Computed values

Calculations on Mg2AgSn in P4/mmm with r²SCAN yield a reflectivity (450 nm) of 73 %, a reflectivity (550 nm) of 84 %, a reflectivity (633 nm) of 77 % and a reflectivity (650 nm) of 78 %.
With r²SCAN, we obtain for SrPdGa in P-6m2 a reflectivity (450 nm) of 56 %, a reflectivity (550 nm) of 64 %, a reflectivity (633 nm) of 61 % and a reflectivity (650 nm) of 60 %.